Simulation summary

Pb2MgSnTe4 (space group R3m); PET-OMAD-S (machine-learned potential); minimum optical phonon frequency ω_min at the Γ point (imaginary modes negative) 42.19 cm^-1
TaWNbC3 (space group P3m1); MACE-MPA-0 (machine-learned potential); minimum optical phonon frequency ω_min at the Γ point (imaginary modes negative) -28.35 cm^-1
Tl2AgSb (space group Amm2); PET-MAD-S 1.6 (machine-learned potential); minimum optical phonon frequency ω_min at the Γ point (imaginary modes negative) 31.49 cm^-1
PbBiTe3 (space group P-31m); MACE-MPA-0+D3(BJ) (machine-learned potential) (remark: doubtful: it relaxed to a cell whose proportions differ from the given one's by over 8%); minimum optical phonon frequency ω_min at the Γ point (imaginary modes negative) -30.30 cm^-1
Ir2RhCo4Ni (space group P4/mmm); rVV10 (remark: doubtful); minimum optical phonon frequency ω_min at the Γ point (imaginary modes negative) 100.9 cm^-1
ordered YP0.25As0.25Sb0.5 (space group P2/m); PET-OMAD-S (machine-learned potential); minimum optical phonon frequency ω_min at the Γ point (imaginary modes negative) 73.05 cm^-1
Cu4ZnPb (space group P-1); PET-OMat-S (machine-learned potential); minimum optical phonon frequency ω_min at the Γ point (imaginary modes negative) 65.68 cm^-1
NaTiSe4 (space group P21/c); PBEsol; minimum optical phonon frequency ω_min at the Γ point (imaginary modes negative) 31.77 cm^-1
Fr3HBr2 (space group P-3m1); PET-MAD-S 1.6+D3(BJ) (machine-learned potential); minimum optical phonon frequency ω_min at the Γ point (imaginary modes negative) 22.05 cm^-1
Al3In3P2N3Sb (space group Pmm2); PET-OMAD-S (machine-learned potential); minimum optical phonon frequency ω_min at the Γ point (imaginary modes negative) 65.24 cm^-1
CrAl12 (space group Im-3); SevenNet-l3i5 (machine-learned potential); minimum optical phonon frequency ω_min at the Γ point (imaginary modes negative) 143.5 cm^-1
Hf4MoS8Te2 (space group P3m1); rVV10; minimum optical phonon frequency ω_min at the Γ point (imaginary modes negative) 13.23 cm^-1